According to r²SCAN ΔSCF on r²SCAN+rVV10 geometries, a surface Si atom (bonded to 3 N, and to C of the adsorbate; 0.2 Å below the adsorbate-free surface's top heavy atom) beside intact adsorbed AlMe2Cl on bare β-Si3N4(0001) (coverage 0.67 per nm²) (remark: its lab check passed, but had no case like this; the surface is metastable, as it has a lower form; at best metastable, as a reacted form is lower) has a core-level Si 2p3/2 binding energy (from the vacuum level of the adsorbate-free surface, calibrated to one measured line) of 106.48 eV, a core-level Si 2p3/2 binding-energy shift (relative to the substrate's own line) of -0.33 eV, an initial-state part of the Si 2p3/2 shift (relative to the substrate's own line) of -0.35 eV and a final-state (screening) part of the Si 2p3/2 shift (relative to the substrate's own line) of 0.02 eV.
At the PBEsol ΔSCF on r²SCAN+rVV10 geometries level, a surface Si atom (bonded to H and 2 Si, and to Zn of the adsorbate; 0.1 Å above the adsorbate-free surface's top heavy atom) beside reacted ZnMe2 (split into CH3Zn (on Si) and CH3 (on Si)) on H/Si(100)-(2×1) (1 ML, one H per dimer atom) (surface coverage 0.85 nm⁻²) (remark: its lab check passed, but had no case like this; other products may be lower) shows a core-level Si 2p3/2 binding energy (from the vacuum level of the adsorbate-free surface, calibrated to one measured line) of 103.95 eV and a core-level Si 2p3/2 binding-energy shift (relative to the substrate's own line) of -0.04 eV.
At the r²SCAN ΔSCF on r²SCAN+rVV10 geometries level, a Si atom (bonded to 3 H, and to O of the surface) of intact adsorbed SiH4 on hydroxylated m-HfO2(-111) slab with 2.3 singly coordinated and 2.3 bridge-bonded OH groups per nm² of surface (surface coverage 0.76 nm⁻²) (remark: its lab check passed, but had no case like this) shows a core-level Si 2p3/2 binding energy (from the vacuum level of the adsorbate-free surface, calibrated to one measured line) of 105.97 eV.
At the PBEsol ΔSCF on r²SCAN+rVV10 geometries level, a surface Si atom (bonded to 3 Co, and to N of the adsorbate; 0.1 Å above the adsorbate-free surface's top heavy atom; one of 2 alike) beside intact adsorbed HfCp(NMe2)3 on bare CoSi2(111), ending in a Si-Co-Si trilayer (coverage 0.91 per nm²) (remark: its lab check passed, but had no case like this) shows a core-level Si 2p3/2 binding energy (from the Fermi level, calibrated to one measured line) of 99.55 eV and a core-level Si 2p3/2 binding-energy shift (relative to the substrate's own line) of -0.02 eV.
At the r²SCAN ΔSCF on r²SCAN+rVV10 geometries level, a surface Si atom (bonded to 4 O; 4.9 Å below the surface's top heavy atom; one of 4 alike) of α-cristobalite SiO2(101) surface with 2.4 OSi(CH3)3 and 2.4 OH groups per nm² (remark: its lab check passed, but had no case like this; one of several forms of this termination) shows a core-level Si 2p3/2 binding energy (from the vacuum level, calibrated to one measured line) of 107.86 eV, a core-level Si 2p3/2 binding-energy shift (relative to the substrate's own line) of 0.02 eV, an initial-state part of the Si 2p3/2 shift (relative to the substrate's own line) of -0.11 eV and a final-state (screening) part of the Si 2p3/2 shift (relative to the substrate's own line) of 0.13 eV.
At the PBEsol ΔSCF on r²SCAN+rVV10 geometries level, a Si atom (in C8H21N2Si; bonded to H and 2 N, and to Si of the surface) of reacted SiH2(NHtBu)2 (split into C8H21N2Si (on Si and Ti) and H (on Si)) on clean C54 TiSi2(001) surface (surface coverage 0.64 nm⁻²) (remark: its lab check passed, but had no case like this; the thin slab distorts; the surface is metastable, as it has a lower form; other products may be lower) shows a core-level Si 2p3/2 binding energy (from the Fermi level, calibrated to one measured line) of 101.16 eV and a core-level Si 2p3/2 binding-energy shift (relative to the substrate's own line) of 2.00 eV.
According to RPBE ΔSCF on r²SCAN+rVV10 geometries, a surface Si atom (bonded to 4 Ni and Si, and to Si of the adsorbate; 0.1 Å above the adsorbate-free surface's top heavy atom) beside intact adsorbed SiMeCl3 on bare NiSi(010), in the setting Pnma, whose b is the shortest axis (coverage 0.89 per nm²) (remark: its lab check passed, but had no case like this; the thin slab distorts; the surface is metastable, as it has a lower form; at best metastable, as a reacted form is lower) has a core-level Si 2p3/2 binding energy (from the Fermi level, calibrated to one measured line) of 99.33 eV and a core-level Si 2p3/2 binding-energy shift (relative to the substrate's own line) of -0.35 eV.